Calculated properties

hollandite-type MnO$_{2}$ by r²SCAN+U → ΔG(*OH) 1.13 eV, overpotential for water oxidation to O₂ 1.02 V, reaction free energy of the OH* → O* step 2.25 eV, absolute deviation of ΔG_O − ΔG_OH from 1.6 eV 0.65 eV
In$_{2}$GeSe (P2$_{1}$/m) by r²SCAN+rVV10 → theoretical density 5.80 g/cc, E$_{compound}$ − E$_{competing}$ phases 132 meV atom⁻¹, cohesive energy (E$_{coh}$) 3.20 eV/atom, electronic density of states at the Fermi level N(E$_{F}$) 0.21 per eV per atom
CaRh$_{2}$Ge$_{2}$ (I4/mmm) by LDA → ΔH$_{f}$ -0.85 eV/atom
ZrSe$_{3}$ (P2$_{1}$/m) by r²SCAN+rVV10 → computed minimum direct band gap 0.90 eV
V47WN24 (Cm), (010) surface by r2SCAN → surface energy γ 3.09 J/m²
β-CsBiS$_{2}$ (P2$_{1}$/c) by r2SCAN → B$_{0}$ 18 GPa
MoRu$_{3}$ (P6$_{3}$/mmc), Nb at infinite dilution by r2SCAN → niobium heat of solution -0.44 eV, E$_{sol}$(Nb) at the solubility limit 0.30 eV, Nb impurity relaxation volume Ω$_{rel}$ 2.2 Å^3
LiZn$_{2}$V$_{3}$O$_{8}$ (C2/m) by r²SCAN+rVV10 → net magnetic moment μ 0.00 μB per atom
Hf$_{4}$N$_{5}$ (I4/m) by r2SCAN → volume 12.5 Å³ per atom
Zn$_{16}$PbSi$_{16}$Sb$_{31}$(310) slab (C2) by r2SCAN → surface energy γ 0.68 J/m²
Sc6Rh7Al16 (Fm-3m) by r2SCAN → volume 16.0 Å³ per atom
Fe$_{5}$Ga$_{2}$Si (C2/m) by r2SCAN → B$_{0}$ 150 GPa